We ran LDA on the (110) face of TaMo2Si6 in C2/m (8.5 Å slab) and found that its workfunction is 4.90 eV.

When a neutral tin-on-germanium antisite in ordered Si0.5Ge0.125Sn0.375 in R3 (simulation box of 32 atoms) is calculated with r²SCAN, the average outward movement of the atoms coordinating the defect site is 0.142 Å and the maximum displacement of a host atom from its unrelaxed position is 0.157 Å.

When Ge2Si in P21 is calculated with PBEsol, the calculated largest energy gap near the Fermi level is 0.631 eV and the calculated HOMO-LUMO energy gap ΔEHL is 0.631 eV.

When a neutral ruthenium vacancy defect in RuI3 in P-31m (24-atom supercell, I-rich conditions) is calculated with r²SCAN+D3(BJ) (remark: doubtful: the reference from which the result counts may be unsound), the E_form is -0.46 eV.

When Zn4PS2Cl in I4/mmm is calculated with r²SCAN, the atomic volume is 17.0 Å3/atom.

We ran r²SCAN+rVV10 on Mn4Rh4CoIr3Si4 in P-43m and found that its density of states within about 0.4 eV of the Fermi energy is 0.237 states/eV per atom, its spin polarization P close to the Fermi level is 83.01 % and its maximum site-projected spin moment is 3.784 Bohr magnetons.

When MoFe2Co2 in P-1 is calculated with r²SCAN, the polycrystalline P-wave velocity is 5.994 km s⁻¹, the isotropic aggregate VS is 3.169 km s⁻¹ and the Debye temperature from elastic wave velocities is 457.5 K.

When a vanadium-on-germanium substitution (site 1 of 2) in GeS2 in Fdd2 (1 out of 12) is calculated with HSE06, the substitution energy E_sub is -1.21 eV.

We ran SCAN+rVV10 on ordered Mg0.75Zn0.125Hg0.125Se0.75Te0.25 in Cm and found that its formation energy is -1.10 eV atom⁻¹.

When the (101) surface of Hf5SnSb2 in I4/mcm (12.5 Å film) is calculated with r²SCAN+SOC (remark: doubtful: it includes the strain energy of another functional's geometry), the E_surf is 1.29 J/m².

We ran HISS on a slab cut parallel to the (100) plane of Mg2TaN3 (~10 Å thick ({11-20} of the parent hexagonal lattice)) and found that its electron affinity χ is 1.51 eV.

When a neutral silicon vacancy defect (5-fold site) in Sr2Pt4NiSi3 in P-4m2 (supercell size: 30 atoms, reference: pure elements) is calculated with OFR2 (remark: doubtful: it includes the strain energy of another functional's geometry), the E_form is 1.94 eV.

When a nitrogen-on-sulfur substitution in luzonite Cu3AsS4 (1 out of 16) is calculated with HISS, the density of states within about 0.4 eV of the Fermi energy is 0.236 states/eV per atom.

We ran HSE06 on the (010) face of Cs2CaCd2S4 in C2/m (8.4 Å slab) and found that its calculated bandgap energy is 2.41 eV.

We ran HISS on the (001) face of Ag2Zn8Ga in C2/m (12.7 Å slab) and found that its calculated bandgap energy is 0.00 eV.

When the (100) face of Mo3Al8 in C2/m (13.5 Å slab) is calculated with r²SCAN+SOC, the density of states within about 0.2 eV of the Fermi energy is 0.399 states/eV per atom.

We ran PBEsol+DMFT on a bismuth-on-arsenic substitution (9-fold site) in HfCo6As4 in P-6m2 (1 out of 12) and found that its largest long-lived d-shell local moment in the paramagnetic state is 0.255 Bohr magnetons and its max. instantaneous d moment is 1.403 Bohr magnetons.

When KLi2Au3P2 in R-3m is calculated with SevenNet-0+D3(BJ) (machine-learned potential) (remark: doubtful: the cell is unstable against strain in DFT), the C44 is 19.78 GPa, the Hill-averaged Poisson ratio is 0.375, the polycrystalline P-wave velocity is 2.858 km s⁻¹, the isotropic aggregate VS is 1.279 km s⁻¹ and the Debye temperature from elastic wave velocities is 157.7 K.

We ran LDA on the (101) surface of U2N2Te in I4/mmm (3.7 Å film) and found that its net magnetic moment μ is 0.80 μB/atom.

We ran BLYP on a tin-on-gallium substitution (4-fold site) in Ga4VO8 in C2/m (1 out of 8) (remark: doubtful: it includes the strain energy of another functional's geometry) and found that its substitution energy E_sub is 2.72 eV.

We ran mBEEF on V2Sn in I4/mmm and found that its density of states within about 0.2 eV of the Fermi energy is 0.653 states/eV per atom and its mean Fermi velocity ⟨vF⟩ is 3.191 10⁵ m/s.

We ran r²SCAN+SOC on the (110) face of MgLaAgIn in F-43m (7.7 Å slab) and found that its density of states within about 0.2 eV of the Fermi energy is 0.504 states/eV per atom.

When S substituting for Te (8-fold site) in Y7Co2Te2 in Imm2 (1 in 6) is calculated with PBEsol, the density of states within about 0.4 eV of the Fermi energy is 0.897 states/eV per atom.

We ran r²SCAN on Ba3Ru2O7 in I4/mmm and found that its density of states within about 0.4 eV of the Fermi energy is 0.275 states/eV per atom, its spin polarization P close to the Fermi level is -71.15 % and its maximum site-projected spin moment is 1.322 Bohr magnetons.

When a ruthenium-on-rhodium substitution in MgRh2NiC in P4/mmm (1 out of 12) is calculated with HSE03, the density of states within about 0.4 eV of the Fermi energy is 0.348 states/eV per atom.

When a neutral gallium-on-manganese antisite in TaMnGa2 in P4/mmm (simulation box of 32 atoms) is calculated with r²SCAN+rVV10, the density of states within about 0.4 eV of the Fermi energy is 0.393 states/eV per atom, the spin polarization P close to the Fermi level is -18.69 %, the cell spin magnetic moment is 22.64 Bohr magnetons and the maximum site-projected spin moment is 3.565 Bohr magnetons.

We ran r²SCAN+rVV10 on the (010) face of orthorhombic-I ZrO2 (5.0 Å slab) (remark: doubtful: it includes the strain energy of another functional's geometry) and found that its E_surf is 1.96 J/m². In experiments on ZrO2 (monoclinic, P21/c), the mean surface energy is 3.4 J/m² (surface enthalpy, anhydrous surface, averaged over facets, calorimetry on nanoparticles).

When the (010) face of ordered Rb0.4Na0.6Br in C2/m (8.9 Å slab) is calculated with BEEF-vdW, the ionisation energy is 5.81 eV.

We ran LDA on LaYNiCu in Amm2 and found that its density of states within about 0.2 eV of the Fermi energy is 0.848 states/eV per atom.

When the (100) surface of Sr2CoWO6 in I4/m (11.0 Å film) is calculated with HSE06 (remark: not the ground state), the calculated bandgap energy is 2.23 eV.

We ran SOGGA on a (10-11) film of Ti2Ta (about 9 Å thick, with Zr for the outermost Ti) and found that its density of states within about 0.2 eV of the Fermi energy is 1.553 states/eV per atom.

When the (100) face of SnSe3 in P21/m (5.6 Å slab) is calculated with rev-vdW-DF2, the calculated smallest valence-to-conduction band gap at the same k-point is 0.555 eV.